Compound  Space group  Case  experimental value  Functional  Remark  Result
FeNiGa2  P4/mmm  Zn substituting for Ga, 1 in 16  -  SevenNet-l3i5 (machine-learned potential)  doubtful: it relaxed to a cell whose proportions differ from the given one's by over 8%  energy of substitution 0.3 eV
Nb$_2$WRuO$_8$(010) surface  Cmmm  d$_{slab}$ = 10.3 Å  -  vdW-DF3-opt2  -  E$_{vac}$ − E$_F$ 4.3 eV
WCr$_2$  -  (10$\bar{1}$0)-oriented slab, approximately 8 Å thick  -  DFT-HSE06  -  calculated band gap 0.0 eV
TaNbSn  I4mm  (100) surface, 7.0 Å film  -  DFT-HSE06  doubtful: it includes the strain energy of another functional's geometry  surface energy per unit area 2.4 J m-2
ScNbPd6  P4/mmm  -  -  DFT-r2SCAN  -  unit-cell parameter a 3.950 angstrom; c lattice constant 7.948 angstrom; crystal density 10.40 g/cc; mean nearest-neighbour distance 2.770 angstrom; mean nearest-neighbour (NN) distance of niobium for a coordination number of 12 2.773 angstrom
CaLa$_2$Ru(100) surface  C2/m  d$_{slab}$ = 18.8 Å  -  r2SCAN+SOC  doubtful: it includes the strain energy of another functional's geometry  surface energy per unit area 0.4 J m-2
Ga$_4$N$_2$PAs(010) surface  Cm  d$_{slab}$ = 7.1 Å  -  DFT-r2SCAN  -  ionization potential (IP) 5.3 eV
Pd$_2$Sn$_3$  P6$_3$/mmc  -  -  DFT (LDA)  -  mean atomic volume 21 A^3/atom
Y2Pd6B  R-3m  -  -  DFT-PBEsol  -  incompressibility 156 GPa
cinnabar (mercury sulfide)  -  Fe$_{Hg}$ center, sublattice concentration 1/12  undoped HgS (α (cinnabar, hexagonal), P3121): band gap 2.0 eV  r2SCAN+D3(BJ)  -  calculated max. energy gap near E$_F$ 0.714 eV; calculated energy of the lowest unoccupied state relative to the highest occupied state 0.714 eV
Mg4RhPd2Au  R-3m  (11-20) surface, 8.9 Å film  -  DFT-HSE06  doubtful: it includes the strain energy of another functional's geometry  surface energy per unit area 1.1 J m-2
FrZnBi  P$\bar{6}$m2  -  -  r2SCAN+SOC  -  calculated band gap 0.5 eV
InBiO$_2$  R$\bar{3}$m  Pb$_{In}$ center, sublattice concentration 1/7  -  DFT-PBEsol  -  near-Fermi-level density of states (DOS, window half-width ≈ 0.4 eV) 0.138 states/eV per atom
YRh$_4$NiGa$_2$  P4/mmm  Y$_{Ga}$ (q = 0) center (8-fold site), supercell size: 32 atoms  -  DFT-PBEsol  -  near-Fermi-level density of states (DOS, window half-width ≈ 0.4 eV) 0.774 states/eV per atom; spin polarisation near the Fermi level -24.05 %; net spin magnetic moment per cell 4.432 Bohr magnetons; maximum local spin moment 0.590 Bohr magnetons
Zr$_2$ZnSi  Amm2  -  -  r2SCAN+D3(BJ)  -  mean atomic volume 18 A^3/atom
Fe$_2$PdB$_2$  P4/mbm  -  -  DFT-PBEsol  -  calculated band gap 0.0 eV
La$_4$YSe$_5$(001) surface  I4/m  d$_{slab}$ = 9.0 Å  -  DFT-r2SCAN  doubtful  near-Fermi-level density of states (DOS, window half-width ≈ 0.2 eV) 0.495 states/eV per atom
ordered Sn$_{0.5}$Ge$_{0.5}$  P$\bar{4}$m2  P$_{Ge}$ center (next to 2 Ge and 2 Sn), sublattice concentration 1/16  -  DFT-PBEsol  -  near-Fermi-level density of states (DOS, window half-width ≈ 0.4 eV) 0.167 states/eV per atom
Ca$_3$Ag$_2$F$_8$(100) surface  P2/m  d$_{slab}$ = 6.7 Å  -  DFT-PBEsol  -  ionization potential (IP) 5.9 eV
MgLaInSiO$_6$  I$\bar{4}$  -  -  WC  -  electron band mass 0.42 m_0
CeOsSi$_3$(100) surface  I4mm  d$_{slab}$ = 12.5 Å  -  DFT-PBEsol  -  E$_{vac}$ − E$_F$ 4.3 eV
TiNbMo$_6$  Amm2  v$_{Mo}$ (q = 0) center (site 4 of 4), 32-site supercell, all Δμ = 0 relative to the elemental phases  -  DFT (LDA)  doubtful: it includes the strain energy of another functional's geometry  defect formation enthalpy ΔH$_f$ 3.7 eV
BaIrO3  P63mc  (10-10) surface, 4.9 Å film  -  HSEsol  -  E$_{vac}$ − E$_F$ 3.2 eV
Sc$_4$PtNi$_3$(11$\bar{2}$0) surface  R$\bar{3}$m  d$_{slab}$ = 8.9 Å  -  MACE-MPA-0 (machine-learned potential)  -  surface energy per unit area 1.1 J m-2
Fe5PtPd3Ni  P4mm  -  -  r2SCAN+rVV10  -  near-Fermi-level density of states (DOS, window half-width ≈ 0.2 eV) 0.647 states/eV per atom; spin polarisation near the Fermi level -59.13 %; maximum local spin moment 3.258 Bohr magnetons
Li$_5$CuO$_4$  -  (100)-oriented slab, roughly 10 angstroms thick, using the ordered phase's crystallographic axes, outermost lithium atoms replaced by sodium  -  DFT-PBEsol  -  mean nearest-neighbour distance 1.905 angstrom; distance between the outermost atomic planes 9.428 angstrom; distance from a substituted site to the nearest host atom in the film 2.123 angstrom
Y$_2$Nb$_2$C$_3$  P$\bar{1}$  Y$_{Nb}$ (q = 0) center, supercell size: 35 atoms  -  DFT-r2SCAN  -  average nearest-neighbor outward relaxation at the defect site 0.154 angstrom; largest host-atom relaxation distance 0.202 angstrom
Pb$_2$CdTe$_3$(001) surface  Immm  d$_{slab}$ = 13.2 Å  -  DFT-r2SCAN  -  calculated smallest direct gap 0.923 eV
PbGe$_2$Se$_2$Te  Cm  -  -  MACE-MPA-0 (machine-learned potential)  -  mean atomic volume 27 A^3/atom
AuBi$_2$As  R3m  Sn$_{Bi}$ center (site 1 of 2), with 12.5% tin  -  OFR2  -  near-Fermi-level density of states (DOS, window half-width ≈ 0.4 eV) 0.463 states/eV per atom
ordered BiSbS$_{1.5}$Te$_{1.5}$  -  v$_{Te}$ (q = 0) center (6-fold site) in a sheet, supercell size: 20 atoms  -  DFT-HSE06  -  electron affinity χ 4.6 eV
Ir$_3$Ni  Pmmm  -  -  DFT (LDA)  -  near-Fermi-level density of states (DOS, window half-width ≈ 0.2 eV) 1.159 states/eV per atom; avg. Fermi velocity v$_F$ 3.397 10⁵ m/s